HSE run on ordered In₀.₇₅Al₀.₂₅Sb (I4̄2m, #121), (101)-oriented surface, terminated by Sb over In, from the bulk band edges finished: EA = 3.86 eV
HSE run on Mo₃Y₂O₁₂ (Pba2, #32), (001)-oriented surface, terminated by O over Mo and O, from the bulk band edges finished: EA = 4.88 eV